Calculated properties

At the full matrix elements in PBEsol, on HSE06's bands level, rhombohedral SnP<sub>2</sub>S<sub>6</sub> (space group No. 146) (remark: not converged) shows a hole mobility from full matrix elements of 14 cm²/(V s). According to full matrix elements in PBEsol, on HSE06's bands, trigonal Ag<sub>2</sub>InAlO<sub>4</sub> (space group No. 164) has a hole mobility from full matrix elements of 11 cm²/(V s). At the full matrix elements in PBEsol, on HSE06's bands level, rhombohedral Rb<sub>2</sub>TiTeO<sub>6</sub> (space group No. 146) shows a hole mobility from full matrix elements of 0.2 cm²/(V s). At the full matrix elements in PBEsol, on HSE06's bands level, CuAl3P2Se2 (space group P-4m2) shows a hole mobility from full matrix elements of 53 cm²/(V s). According to full matrix elements in PBEsol, on HSE06's bands, orthorhombic Ti<sub>3</sub>GeO<sub>8</sub> (space group No. 21) has a hole mobility from full matrix elements of 6 cm²/(V s). At the full matrix elements in PBEsol, on HSE06's bands level, chalcopyrite copper aluminum diselenide (carriers: holes) shows a hole mobility from full matrix elements of 110 cm²/(V s). According to full matrix elements in PBEsol, on HSE06's bands, AgMg2AlTe4 (space group I-42m) has a hole mobility from full matrix elements of 73 cm²/(V s). According to full matrix elements in PBEsol, on HSE06's bands, tetragonal MgBeSn<sub>2</sub>P<sub>4</sub> (space group No. 82) has a hole mobility from full matrix elements of 190 cm²/(V s). At the full matrix elements in PBEsol, on HSE06's bands level, Sb4Se3S3 (space group P21/m) shows a hole mobility from full matrix elements of 15 cm²/(V s). At the full matrix elements in PBEsol, on HSE06's bands level, MgCd3Se4 (space group I-42m) (carriers: holes) shows a hole mobility from full matrix elements of 37 cm²/(V s). At the full matrix elements in PBEsol, on HSE06's bands level, cubic InAl<sub>3</sub>P<sub>4</sub> (space group No. 215) (carriers: holes) shows a hole mobility from full matrix elements of 92 cm²/(V s). At the full matrix elements in PBEsol, on HSE06's bands level, 2H-copper scandium oxide (space group No. 194) shows a hole mobility from full matrix elements of 4 cm²/(V s). At the full matrix elements in PBEsol, on HSE06's bands level, ReO3-type CaHfF<sub>6</sub> shows a hole mobility from full matrix elements of 0.5 cm²/(V s). According to full matrix elements in PBEsol, on HSE06's bands, RhAsS (space group P213) has a hole mobility from full matrix elements of 370 cm²/(V s). According to full matrix elements in PBEsol, on HSE06's bands, ruarsite (RuAsS) (space group P21/c) has a hole mobility from full matrix elements of 97 cm²/(V s). According to full matrix elements in PBEsol, on HSE06's bands, 1T-HfS2 (space group P-3m1) has a hole mobility from full matrix elements of 36 cm²/(V s).